DD-PBE0 on HSE06 geometries run on 4H-SiC, O–Ga complex (OC–GaSi), 4H polytype, charge 0, spin 1/2, on the hexagonal site of Si and the quasi-cubic site of C, about C1 symmetry, nucleus: Si with 4 C at 1.88 to 1.90 Å, 2.88 Å from the atom with the most spin (remark: the isotropic part lacks core polarization) finished: ²⁹Si a_iso = -51.4 MHz, ²⁹Si anisotropic HFCC A_aniso (A∥ = A_iso + 2A_aniso) = -1.90 MHz
PBEsol on HSE06 geometries run on c-Si, defect pair of an interstitial vanadium atom and an Au substitutional, charge 0, spin 1, about C3v symmetry, nucleus: Si with 4 Si at 2.35 to 2.36 Å, 8.22 Å from the atom with the most spin, mean of 3 alike (remark: the isotropic part lacks core polarization) finished: ²⁹Si a_iso = 2.69 MHz, ²⁹Si anisotropic HFCC A_aniso (A∥ = A_iso + 2A_aniso) = 0.55 MHz
PBEsol on HSE06 geometries run on zinc-blende SiGe [F-43m], Au on Si's site, an ordered alloy, charge +1, spin 1, about C1 symmetry, nucleus: Si with 4 Ge at 2.39 to 2.40 Å, 3.96 Å from the atom with the most spin (remark: the ground state is unsure; the isotropic part lacks core polarization) finished: ²⁹Si a_iso = -4.64 MHz, ²⁹Si anisotropic HFCC A_aniso (A∥ = A_iso + 2A_aniso) = -1.73 MHz
PBEsol on HSE06 geometries run on sinoite (Si2N2O), P–F complex (PSi–FO), charge -1, spin 1/2, about C1 symmetry, nucleus: Si with 1 O at 1.63 Å and 3 N at 1.71 to 1.75 Å, 3.09 Å from the atom with the most spin (remark: this charge is never the stable one; the isotropic part lacks core polarization) finished: ²⁹Si a_iso = -92.9 MHz, ²⁹Si anisotropic HFCC A_aniso (A∥ = A_iso + 2A_aniso) = -3.64 MHz
PBEsol on HSE06 geometries run on α-quartz SiO2, F–Zr complex (F(i)–Zr(Si)), charge 0, spin 1/2, about C1 symmetry, nucleus: Si with 4 O at 1.61 Å, 3.32 Å from the atom with the most spin (remark: the isotropic part lacks core polarization) finished: ²⁹Si a_iso = 2.96 MHz, ²⁹Si anisotropic HFCC A_aniso (A∥ = A_iso + 2A_aniso) = -0.33 MHz
r2SCAN on HSE06 geometries run on hafnon (HfSiO4), vanadium substitutional on Hf, charge -1, spin 1, about Cs symmetry, nucleus: Si with 4 O at 1.62 to 1.63 Å, 2.85 Å from the atom with the most spin (remark: the isotropic part lacks core polarization) finished: ²⁹Si a_iso = -1.03 MHz, ²⁹Si anisotropic HFCC A_aniso (A∥ = A_iso + 2A_aniso) = -0.67 MHz
r2SCAN on HSE06 geometries run on beta-Si3N4 [P63/m], Ag on Si's site, charge 0, spin 3/2, about Cs symmetry, nucleus: Si with 4 N at 1.72 to 1.73 Å, 1.73 Å from the atom with the most spin, the higher in axial coupling's size of 2 such (remark: the isotropic part lacks core polarization) finished: ²⁹Si a_iso = 8.40 MHz, ²⁹Si anisotropic HFCC A_aniso (A∥ = A_iso + 2A_aniso) = -0.37 MHz
DD-PBE0 on HSE06 geometries run on ZrSiO4 [I41/amd], vacancy–F complex (VSi–FO), charge 0, spin 1/2, about Cs symmetry, nucleus: Si with 4 O at 1.62 to 1.64 Å, 3.38 Å from the atom with the most spin (remark: the isotropic part lacks core polarization) finished: ²⁹Si a_iso = 0.18 MHz, ²⁹Si anisotropic HFCC A_aniso (A∥ = A_iso + 2A_aniso) = -0.38 MHz
HSE06 run on m-HfO2, Si–S complex (SiHf–SO), charge -1, spin 1/2, on the O site with 4 Hf at a mean 2.20 Å, about C1 symmetry, nucleus: Si with 3 O at 1.66 to 1.70 Å and 1 S at 2.26 Å, part of the defect and with the most spin (remark: this charge is never the stable one; the isotropic part lacks core polarization) finished: ²⁹Si a_iso = -1287 MHz, ²⁹Si anisotropic HFCC A_aniso (A∥ = A_iso + 2A_aniso) = -38.7 MHz
DD-PBE0 on HSE06 geometries run on diamond (C), Si–Mg complex (SiC–MgC), charge +1, spin 1/2, about Cs symmetry, nucleus: Si with 3 C at 1.82 Å and 1 Mg at 2.23 Å, part of the defect, 2.38 Å from the atom with the most spin (remark: probably depends on the cell's size; the isotropic part lacks core polarization) finished: ²⁹Si a_iso = 38.8 MHz, ²⁹Si anisotropic HFCC A_aniso (A∥ = A_iso + 2A_aniso) = 1.69 MHz
r2SCAN on HSE06 geometries run on monoclinic ZrO2 [P21/c], Si–Si complex (SiZr–SiZr), charge +1, spin 1/2, about C1 symmetry, nucleus: Si with 4 O at 1.64 to 1.66 Å, part of the defect, 2.89 Å from the atom with the most spin (remark: the isotropic part lacks core polarization) finished: ²⁹Si a_iso = 18.4 MHz, ²⁹Si anisotropic HFCC A_aniso (A∥ = A_iso + 2A_aniso) = -0.54 MHz
PBEsol on HSE06 geometries run on alpha-Al2O3, Si–N complex (SiAl–NO), charge -1, spin 1/2, about C1 symmetry, nucleus: Si with 1 N at 1.68 Å and 2 O at 1.76 to 1.77 Å, part of the defect and with the most spin (remark: this charge is never the stable one; the isotropic part lacks core polarization) finished: ²⁹Si a_iso = -1894 MHz, ²⁹Si anisotropic HFCC A_aniso (A∥ = A_iso + 2A_aniso) = -48.9 MHz
r2SCAN on HSE06 geometries run on hexagonal La2O3 [P-3m1], Si on La's site next to interstitial O, charge 0, spin 1/2, about C1 symmetry, nucleus: Si with 4 O at 1.65 to 1.66 Å, part of the defect, 3.07 Å from the atom with the most spin (remark: this charge is never the stable one; the isotropic part lacks core polarization) finished: ²⁹Si a_iso = 17.9 MHz, ²⁹Si anisotropic HFCC A_aniso (A∥ = A_iso + 2A_aniso) = -0.46 MHz